We ran r²SCAN on an In atom (with a share of the trapped electrons; neighbours O at 2.11, 2.14, 2.26 and 2.35 Å; H at 2.25 Å; nearest metal In at 2.90 Å; 1.99 Å from the defect) at an O vacancy holding one H (charge -1; as H on metal; the missing O was bonded to 4 In; nearest metals In at 1.8 Å, In at 2.0 Å, In at 2.6 Å, In at 2.8 Å and In at 3.4 Å) in amorphous In-Ga-Zn oxide (In:Ga:Zn = 4:1:1) (remark: a learned potential made the glass; it may ionize in a larger cell; metals trap two of the electrons, and in HSE06 such forms are almost never as stable as charge +1) and found that its sphere-projected s population difference for the same atom (defective minus defect-free) is 0.06.
We ran ωB97M-V//ωB97X-D3(BJ) on the gas-phase silylation RhCl(PF3)2 + Si2H6 → Rh(SiH3)(PF3)2 + SiH3Cl (remark: not checked against measurements) and found that its ΔH of reaction at 298 K is -53.3 kJ/mol, its free enthalpy of reaction ΔrG at 100 °C and 1 bar is -53.8 kJ/mol, its free enthalpy of reaction ΔrG at 200 °C and 1 bar is -54.0 kJ/mol, its free enthalpy of reaction ΔrG at 300 °C and 1 bar is -54.2 kJ/mol and its free enthalpy of reaction ΔrG at 400 °C and 1 bar is -54.4 kJ/mol.
We ran ωB97M-V//r²SCAN+rVV10 on the reaction Y* + ZrCl4(g) → [1 Zr in Y's place, with 1 Cl adsorbed]* + YCl3(g) at a top Y atom (originally bonded to 5 O) on clean Y2O3(111) slab with the bixbyite structure (1.94 nm² supercell) (remark: not checked against measurements) and found that its reaction energy of the conversion is -2.20 eV.
We ran r²SCAN on a nearest-neighbor H_i–H_i pair in wurtzite GaN (charge state 0) (remark: such values missed their lab check) and found that its initial-state N 1s BE shift vs. the perfect crystal (avg. of 3 atoms, 2.2 Å from defect center) is -0.01 eV and its initial-state N 1s BE shift vs. the perfect crystal (avg. of 3 atoms, 2.4 Å from defect center) is -0.07 eV.
We ran transition-state theory on rev-vdW-DF2//r²SCAN+rVV10 on dicarbonyl(cyclopentadienyl)(ethyl)ruthenium adsorbed on a full inhibitor layer of butanethiol (bound by BuSH → C4H9S* + ½ H2; 5.7 per nm²) on clean ruthenium (0001) surface (A = 1.57 nm², P = 10 Pa) (remark: not checked against measurements; with estimated vibrations) and found that its log10(θ) at adsorption-desorption equilibrium for the intact molecule, 250 °C, reactions ignored is -12.0.
We ran PBEsol ΔSCF on r²SCAN+rVV10 geometries on a surface Al atom (bonded to 6 Ru and 4 Al, and to 2 Co of the adsorbate; 0.1 Å below the adsorbate-free surface's top heavy atom) beside reacted dicobalt hexacarbonyl tert-butylacetylene (split into C10H9Co2O4 (on Al and Ru), 2 × CO (on Ru) and H (on Ru)) on pristine RuAl(110) (surface coverage 1.00 nm⁻²) (remark: its lab check passed, but had no case like this; its calibration, in a metal, may not carry over; other products may be lower) and found that its Al 2p3/2 binding energy (referenced to the Fermi level, calibrated to one measured line) is 72.06 eV.
When a single V adatom on substrate-free graphene with a Stone-Wales defect is calculated with rev-vdW-DF2 on r²SCAN+rVV10 geometries (remark: the same calculation in r2SCAN+rVV10 missed its lab check), the binding strength at the deepest site, measured from the isolated atom (positive if bound) is 2.40 eV, the ETS (through-sheet penetration, free atom = 0) is 0.30 eV, the energy of the lowest-energy site referenced to the adatom on the pristine sheet is -1.13 eV and the ETS for penetration vs. adatom on the pristine sheet is 1.57 eV.
When Si-Si bond cleavage in SiH(SiH3)(OH)-SiH3 (a cluster model of silicon) by F⁻ in aqueous solution (associative pathway, 3 additional explicit waters, etchant concentration 1 mol/L) is calculated with DLPNO-CCSD(T)/CBS//B3LYP-D4 plus ωB97M-V/SMD solvation (remark: this method missed its lab check; the change with temperature is unreliable; rough, as its top isn't a saddle), the lg(k/s⁻¹) per bond from Eyring theory at 80 °C and c(etchant) = 1 mol/L is 1.8.
When dissociative electron ionisation of an isolated GeH(GeH3) molecule giving neutral Ge(GeH3), H⁺ and 2 outgoing electrons is calculated with r²SCAN-D4//ωB97X-D3(BJ) (remark: not checked against measurements), the thermochemical threshold at 0 K is 16.42 eV.
When the Σ33 (225)[1-10] symmetric tilt grain boundary in fcc Cu is calculated with RPBE (remark: not checked against measurements; the work of separation may be too high; may not be converged; may depend on the cell's size), the W_sep (work of separation) is 2.20 J m⁻².
We ran ωB97M-V//ωB97X-D3(BJ) on ZnF2⁺ → ZnF⁺ + F (gas phase) (remark: not checked against measurements) and found that its 0 K dissociation energy is 0.85 eV.
We ran harmonic transition-state theory on RPBE//rev-vdW-DF2 on the reaction Ta((CH3)3CNH)(NH)* → Ta((CH3)3CNH2)N* on N-terminated ε-TaN(10-11) and found that its log10(k1/s⁻¹), forward step, T = 200 °C is -2.2, its log10(k1/s⁻¹), forward step, T = 300 °C is 0.5, its log10(k1/s⁻¹), forward step, T = 400 °C is 2.3 and its log10(k_−1/s⁻¹), reverse step, T = 300 °C is 2.9.
We ran r²SCAN+rVV10 on yttrium and tantalum co-doped ZrO2, monoclinic P21/c polymorph, 6.25% and 6.25% of cation sites respectively (0 GPa, Zr28Y2Ta2O64 quasirandom supercell, single configuration) and found that its mean net Bader charge of Y is 2.24 e, its mean net Bader charge of Zr is 2.68 e, its mean net Bader charge of Ta is 3.03 e and its mean net Bader charge of O is -1.34 e.
We ran LAK on r²SCAN geometries on an O atom (bonded to 3 Ga; 2.24 Å from the defect) at an O vacancy (charge 0; the missing O was bonded to 3 Ga; nearest metals Ga at 1.1 Å, Ga at 1.7 Å, Ga at 2.6 Å, Ga at 3.1 Å and Ga at 3.5 Å) in amorphous Ga2O3 (a-Ga2O3) (remark: such values missed their lab check; a learned potential made the glass) and found that its electric quadrupole coupling constant C_Q of the O-17 nucleus is 5.93 MHz.
When a nearest-neighbor C_O–Mg_Si pair in alpha-quartz SiO2 (space group P3221, #154) (charge -1, spin 1/2, about C1 symmetry, nucleus: Si with 4 O at 1.60 to 1.63 Å, 2.9 Å from the atom with the most spin) is calculated with HSE06 (remark: the isotropic part lacks core polarization), the smallest-magnitude principal value of the ²⁹Si hyperfine tensor is -11.5 MHz, the ²⁹Si A-tensor principal component of second-largest magnitude is -11.7 MHz and the ²⁹Si A-tensor eigenvalue of greatest magnitude is -18.7 MHz.
We ran ωB97M-V/SMD//B3LYP-D4 on Si–Br cleavage of SiH3-Br by F⁻ (in water) (associative pathway, 3 additional explicit waters, etchant concentration 1 mol/L) (remark: this method missed its lab check; the change with temperature is unreliable; rough, as its top isn't a saddle) and found that its effective activation Gibbs energy at 80 °C (maximum rise above the lowest preceding minimum, reactants included) is 38.3 kJ/mol and its lg(k/s⁻¹) per bond from Eyring theory at 80 °C and c(etchant) = 1 mol/L is 7.2.
We ran optB88-vdW//r²SCAN+rVV10 on the reaction MoOCl4 → MoOCl3* + Cl* at a full inhibitor layer of (dimethylamino)trimethylsilane (bound by SiMe3(NMe2) → SiC5H14N* + ½ H2; 2.0 per nm²) on clean tungsten (110) surface (surface cell area 1.48 nm²) (remark: not checked against measurements; other bonds change too; the inhibitors move aside, over an unknown barrier) and found that its reaction energy from the separated reactants to the adsorbed products is -4.25 eV.
When an excess hydrogen atom in a-Ta2N (in one simulation cell, at the highest saddle point of the most favorable long-range diffusion path, 1.82, 1.83 and 1.87 Å from neighboring Ta atoms, excluding zero-point energy) is calculated with r²SCAN (remark: not checked against measurements; for H in metallic glasses such barriers are mostly above the measured ones; a learned potential made the glass), the permeation activation energy (per atom, referenced to gas-phase H2) is 0.26 eV and the diffusion activation energy is 0.97 eV.
When the gas-phase reaction ZnMe(NHMe) → ZnHMe + HN=CH2 is calculated with ωB97M-V//PBE0-D3(BJ) (remark: not checked against measurements), the enthalpy change of the reaction at 298 K is 114.4 kJ/mol, the Gibbs free energy change of the reaction at 298 K and 1 bar is 78 kJ/mol, the Gibbs free energy change of the reaction at 500 K and 1 bar is 51 kJ/mol and the Gibbs free energy change of the reaction at 700 K and 1 bar is 24 kJ/mol.
We ran HSE06 ΔSCF on r²SCAN geometries on an O atom (neighbours Ga at 1.84 Å (which has 4 O), In at 2.12 Å (5 O), In at 2.12 Å (5 O)) in InGaZnO4 (amorphous, low density, 4.75 g/cm³) (melt-quench model no. 5, without defects) (remark: not checked against measurements; a learned potential made the glass) and found that its O 1s core-level shift (CLS) from the mean O binding energy in the pristine film is -0.03 eV.
We ran rev-vdW-DF2 on Ni filling a single Rh vacancy 3.3 Å beneath the MnP-type RhSi(011) surface with Si termination (axis convention b < a < c) and found that its height h of Ni above the top atoms of the bare surface is -3.31 Å, its Ni displacement from the ideal lattice site is 0.05 Å, its d_min(Ni–Si) is 2.35 Å, its d_min(Ni–Rh) is 2.79 Å, its Bader charge on Ni is -0.25 e and its largest atomic displacement in the host lattice is 0.09 Å.
We ran rev-vdW-DF2//r²SCAN+rVV10 on the reaction Mo(MeCp)(CO)2(NO) → O* + C8H7MoNO2* (Mo(MeCp)(CO)2(NO) = dicarbonyl(methylcyclopentadienyl)(nitrosyl)molybdenum) at a full inhibitor layer of bis(dimethylamino)dimethylsilane (bound by SiMe2(NMe2)2 → SiC4H12N* + C2H6N*; 1.1 per nm²) on pristine TiN(100) (surface cell area 1.78 nm²) (remark: not checked against measurements; its electronic state is in doubt; the top may be a constrained point on the way into the layer) and found that its saddle-point energy relative to the isolated reactants is -0.02 eV and its ETS(inhibited) − ETS(uninhibited), each at its best site is 1.73 eV.
We ran HISS on an N vacancy near the interface of Al2O3 on GaN(0001) (1.5 Å into the GaN from interface 1, the Ga face, (0001), of GaN against Al2O3, at a site bonded to 4 Ga) (remark: one site in one model; the defect moves or rebonds away from this site; includes a wider rearrangement of the stack; the same calculation in HSE06 missed its lab check) and found that its disproportionation energy U_eff for 2 D^q → D^(q+1) + D^(q−1), q = +1 is 3.32 eV and its disproportionation energy U_eff for 2 D^q → D^(q+1) + D^(q−1), q = 0 is -1.32 eV.
We ran r²SCAN on a Zn atom (bonded to 4 O; 3.94 Å from the defect) at an O vacancy holding one H (charge -1; as H on metal; the missing O was bonded to 1 In and 3 Zn; nearest metals In at 1.4 Å, Zn at 1.8 Å, Zn at 2.1 Å, Zn at 2.7 Å and Zn at 3.3 Å) in amorphous In-Zn oxide (In:Zn = 1:3) (remark: such values missed their lab check; a learned potential made the glass; it may ionize in a larger cell; metals trap two of the electrons, and in HSE06 such forms are almost never as stable as charge +1) and found that its ⁶⁷Zn quadrupole coupling constant (C_Q) is 16.2 MHz and its asymmetry parameter of the nuclear quadrupole interaction is 0.40.
When an In_Hf center in baddeleyite-type HfO2 (charge -1, atom: Hf with 7 O at 1.99 to 2.27 Å, 3.9 Å from the defect) is calculated with PBEsol ΔSCF on r²SCAN geometries (remark: such values missed their lab check, which had only other elements; the frozen core may make Hf's shifts 10 to 20% too large), the Hf 4f core-level shift relative to the perfect crystal is -0.29 eV.
When an antiparallel bilayer of PtS2 on HfS2 with its upper layer shifted 1/6 of the cell's long diagonal from AbC CbA stacking (sites lettered from the bottom, anions in capitals, strained to a common lattice, AbC AcB is at 1/3) is calculated with r²SCAN+rVV10 (remark: not checked against measurements), the stacking energy with respect to AbC AcB is 49.39 meV per unit cell, the interlayer distance between facing atomic planes is 3.369 Å and the electrostatic potential offset between vacuum plateaus (top minus bottom) is 47.6 mV.
We ran PBEsol on perovskite DyAlO3 (stress-free, space group Pnma, pseudocubic axes a ≤ b ≤ c) (remark: not checked against measurements) and found that its mean metal–anion–metal bridging angle between octahedra is 151.5 degrees and its largest departure of a unit-cell angle from 90° is 1.8 degrees.
We ran PBEsol ΔSCF on r²SCAN geometries on an O atom (bonded to 2 Hf at 1.98 to 2.00 Å and 1 W at 2.12 Å; 2.2 Å into the amorphous HfO2 from the electrode's outer plane) in a stack of amorphous HfO2 between W(110) electrodes (remark: atoms' shifts narrowly missed their lab check; one small model of the interface; the stack has a lower, rebuilt form; the shift's zero is unsure by a few tenths of an eV) and found that its O 1s core-level shift with respect to the mean binding energy in a-HfO2 3–5.5 Å from the metal is 0.25 eV, its O 1s ΔBE (initial state only, vs. the a-HfO2 average taken 3–5.5 Å from the metal) is 0.58 eV and its core-hole screening contribution to the O 1s shift with respect to the average line in the amorphous HfO2 between 3 and 5.5 Å from the metal is -0.33 eV.
When vacancy-compensated Sr-doped Pca2₁ HfO2, Sr on 3.12% of cation sites and vacancies on 1.56% of O sites ((001) epitaxial film, +2% biaxial strain, alloy modeled by one Hf31SrO63 SQS) is calculated with PBEsol (remark: not checked against measurements), the mean static relative permittivity at constant strain is 25.2, the through-thickness static dielectric constant at fixed strain is 25.6, the mean high-frequency relative permittivity is 5.06, the long-axis (a) static dielectric constant, strain-clamped is 21.8, the static relative permittivity εr along the b axis at constant strain is 28.2 and the low-frequency dielectric constant along [001], the polar axis, at constant strain is 25.6.
We ran r²SCAN-D4//ωB97X-D3(BJ) on NH2⁻ formation from gaseous CoF(NH2) by electron-induced ion-pair dissociation, leaving CoF⁺ (remark: not checked against measurements; an electronic state is unsure) and found that its thermochemical threshold at 0 K is 11.85 eV.
When one CO molecule in amorphous Si-O-C network in which 9% of the atoms are C and none are H (model stoichiometry Si42C10O64) (min.-energy site, 1 cell, d(center–nearest atom) = 3.23 Å in pristine glass, min. contact d(C···O) = 3.12 Å) is calculated with PBE0-D3(BJ) on r²SCAN+rVV10 geometries (remark: not checked against measurements; the glass is a bond-switching model; for the intact gas, which may also react with the glass), the E(host + dissolved gas) − E(host) − E(free gas) is -0.35 eV.
We ran PBE0-D3(BJ) on r²SCAN+rVV10 geometries on one Xe atom in borophosphosilicate glass (BPSG) with 3 B and 2 P atoms per 14 Si atoms (Si28B6P4O75 cell) (min.-energy site, 1 cell, d(center–nearest atom) = 2.86 Å in pristine glass, min. contact d(Xe···O) = 3.22 Å) (remark: not checked against measurements; the glass is a bond-switching model) and found that its E(host + dissolved gas) − E(host) − E(free gas) is -0.03 eV.